Q: What does transition-state theory on HSE06-D3(BJ)//r²SCAN+rVV10 give for the reaction GeH4(g) → GeH3* + H* (dissociative adsorption; GeH3 goes to the Ge atom and H to the Si atom) at two neighbouring rebonded atoms at a step's foot (bare Si and bare Ge) on otherwise H-covered Si(001)-2×1 with rebonded SB steps (4.73 nm² cell) (remark: r2SCAN+rVV10 missed its lab check on barriers)?
A: The log10 of the rate of crossing the barrier in s⁻¹ (from the gas at 1 Torr, per free site, 600 °C) is 4.5, the log10 of the rate of crossing the barrier in s⁻¹ (from the gas at 1 Torr, per free site, 800 °C) is 4.3, the log10 of the rate of crossing the barrier in s⁻¹ (from the gas at 1 Torr, per free site, 1000 °C) is 4.1, the log10 of the rate constant of crossing the barrier in s⁻¹ (from the adsorbed state, 400 °C) is 11.1, the log10 of the rate constant of crossing the barrier in s⁻¹ (from the adsorbed state, 600 °C) is 11.3 and the log10 of the rate constant of crossing the barrier in s⁻¹ (from the adsorbed state, 800 °C) is 11.4.